Crystal & Symmetry & Case & Method & Remark & Result \\
\hline
bare amorphous InGaZnO4 & - & C atom (bonded to O and Co; C-O 1.14 Å, C-Co 1.76 Å; one of 5 alike) of intact adsorbed dicobalt hexacarbonyl tert-butylacetylene, coverage 0.86 per nm² & r2SCAN ΔSCF on r2SCAN+rVV10 geometries & its lab check passed, but had no case like this; one small patch, and a learned potential made the glass; less sure, as electrons probably drifted into a level that the hole pulls down & C 1s XPS binding energy referred to the vacuum level of the surface before adsorption and calibrated to a single measured peak 293.27 eV \\
Si3N4 & - & recoiling N atom, β-Si3N4 structure, on a threefold axis, bonded to 3 Si, 182-atom cell at 0 K, kicked along [-0.01 0.26 -0.26 -1], 64° from pointing at a bonded neighbour, on a line that passes 1.5 Å from the N atom 2.4 Å ahead, one trajectory after a recoil of 17.2 eV & r2SCAN molecular dynamics & - & potential energy relative to the perfect crystal at 27.96 fs 12.48 eV; potential energy relative to the perfect crystal at 40.49 fs 13.97 eV; potential energy relative to the perfect crystal at 60.24 fs 12.62 eV; potential energy relative to the perfect crystal at 86.89 fs 11.53 eV; potential energy relative to the perfect crystal at 132.51 fs 12.58 eV; potential energy relative to the perfect crystal at 195.66 fs 11.71 eV \\
H₃PO₄-facilitated splitting of the Si–N linkage of Si(NHSiH₃)(OH)₂-NHSiH₃ (a molecular model of silicon nitride) by water in aqueous media & - & 3 further explicit waters, etchant at 1 mol/L, associative path & PBE0-D3(BJ)/SMD//B3LYP-D4 & this method missed its lab check; ωB97M-V's Si-N barriers are far below those from measured etch rates & maximum Gibbs energy rise from the reactants or any on- or off-path minimum to a later transition state at 25 °C 51.5 kJ/mol; lg(k/s⁻¹) per bond from Eyring theory at 25 °C and c(etchant) = 1 mol/L 3.8 \\
the gas-phase dissociation ZrF4(py) → ZrF3(py) + F & - & py: pyridine & B2GP-PLYP-D3(BJ)//ωB97X-D3(BJ) & not checked against measurements & dissociation energy at 0 K 6.68 eV \\
baddeleyite (zirconia) & - & point defect N_O, charge 0, spin 1/2, on the O site with 3 Zr at a mean 2.09 Å, about C1 symmetry, nucleus: O with 3 Zr at 2.04 to 2.17 Å, 2.79 Å from the atom with the most spin & r2SCAN on HSE06 geometries & this charge is never the stable one; the sign means little, as η is near 1 & ¹⁷O quadrupole coupling constant -0.82 MHz \\
silicon & Fd-3m, No. 227 & ordered alloy with As substituting for 1 of 16 Si atoms, neutral Si15As cell of symmetry F-43m, in tension along [111], other stresses relaxed & HSE06 on r2SCAN geometries & on a coarse k-mesh that may miss the band edges & HOMO–LUMO gap at the maximum r2SCAN stress (zero if the dopant introduces carriers) 0.00 eV \\
reaction SiN(CH3)2* + H* → HN(CH3)2* + Si* on Mo/Si-terminated tetragonal MoSi2(110) & - & - & rev-vdW-DF2 & - & N-Si bond length in the transition state (breaking bond) 2.05 Å; d_TS(N-H), forming bond 1.38 Å; imaginary frequency of the transition state (magnitude, rigid slab) 1118 cm-1; Bader charge on the adsorbate in the transition state (net) -0.04 e; ZPE(TS) − ZPE(reactant state) -0.01 eV \\
h-BN-like GaN with 16.7% Sc substitution on the cation sublattice, layers constrained to be planar & - & clamped to the wurtzite phase's (0001) plane at +3% biaxial strain, one quasi-random Ga40Sc8N48 cell & r2SCAN & not checked against measurements & ΔE relative to the wurtzite film 306.4 meV per formula unit \\
trisilylamine adsorbed on bare monoclinic HfO2(-111) & - & coverage 0.76 per nm², intact & ωB97M-V//r2SCAN+rVV10 & not checked against measurements; at best metastable, as a reacted form is lower in r2SCAN+rVV10 & adsorbate binding energy E_b (more negative = stronger binding) -1.98 eV \\
one hydrogen atom introduced into the amorphous Ni₅₀Zr₅₀ structure & - & in one cell, at the most stable site, with nearby atoms Zr 2.03, Zr 2.05, Zr 2.11, Zr 2.12 Å away, without zero-point energy & RPBE on rescaled r2SCAN geometries & the same calculation in r2SCAN missed its lab check on diffusion barriers; the glass itself settled at a site, which makes this unsure; a learned potential made the glass & solution energy per atom at the most stable site relative to H₂ gas -0.68 eV \\
Al-doped rutile TiO₂ with 2 Al replacing Ti and 1 O vacancy per 16 formula units & - & lowest arrangement found, (101) film at +2% biaxial strain, space group P1, the ideal rutile cell's axes & LDA & not checked against measurements; the rutile cell can't hold a distortion that may lower it; for one orientation of the dopants; undoped rutile TiO2 comes out much too soft; includes local shifts around the defects & average polar shift of Ti in the a direction 0.024 Å; average polar displacement of Ti along b 0.028 Å; mean polar displacement Δ_Ti along c 0.033 Å \\
Ga₇Co₂Mg₃ & C2/c, No. 15 & r2SCAN structure, axes a < c < b & r2SCAN + spin-orbit coupling + Boltzmann transport with a constant relaxation time & the same calculation in r2SCAN missed its lab check on Hall coefficients for a constant mean free path; so anisotropic that a polycrystal's value can lie far from the mean & low-field ordinary Hall constant at 295 K, averaged over field directions (positive if hole-like) 2.42 ×10⁻¹⁰ m³/C \\
gas-phase reaction GeCl3(NEt2) → GeCl3(NHEt) + C2H4 & - & - & ωB97M-V//PBE0-D3(BJ) & not checked against measurements & enthalpy change of the reaction at 298 K 75.7 kJ/mol; free energy change ΔG for the reaction at 298 K, 1 bar 25 kJ/mol; free energy change ΔG for the reaction at 500 K, 1 bar -10 kJ/mol; free energy change ΔG for the reaction at 700 K, 1 bar -45 kJ/mol \\
clean molybdenum (110) surface & - & reaction AlEt3 → AlEt2* + Et* (AlEt3 = triethylaluminium) at a full inhibitor layer of (dimethylamino)trimethylsilane (bound by SiMe3(NMe2) → SiC5H14N* + ½ H2; 2.0 per nm²), less one molecule per cell,, 1.54 nm² cell & r2SCAN+rVV10 & not checked against measurements & saddle-point energy relative to the isolated reactants -2.24 eV; activation barrier from the adsorbed state 0.31 eV; TS energy on the inhibited surface relative to that on the uninhibited surface, each at its best site 0.26 eV; reaction energy before product desorption, relative to the separated reactants -2.94 eV \\
amorphous InGaZnO_x (In/Ga/Zn molar ratio 3/1/1) & - & O atom (bonded to 2 In and 2 Zn; 3.10 Å from the defect) at interstitial H (charge -1; as H on metal; nearest metals Zn at 1.6 Å, Zn at 1.7 Å, In at 2.6 Å, In at 2.7 Å and In at 3.5 Å) & HSE06 on r2SCAN geometries & such values missed their lab check; a learned potential made the glass; usually not the lowest form at this charge; includes a lasting rearrangement of the glass & ¹⁷O quadrupole coupling constant (C_Q) -1.89 MHz \\
amorphous In2O3 & - & O atom (bonded to 4 In; 3.52 Å from the defect) at an O vacancy (charge 0; the missing O was bonded to 4 In; nearest metals In at 2.0 Å, In at 2.0 Å, In at 2.4 Å, In at 2.7 Å and In at 4.0 Å) & LAK on r2SCAN geometries & such values missed their lab check; a learned potential made the glass; it may ionize in a larger cell & ¹⁷O quadrupole coupling constant (C_Q) -2.25 MHz \\